Computed values

crystal & symmetry & theory & B$_{0}$ [GPa] \\
\hline
Zn3Cd2HgS6 & Pm & Stillinger-Weber (force field) & 75 \\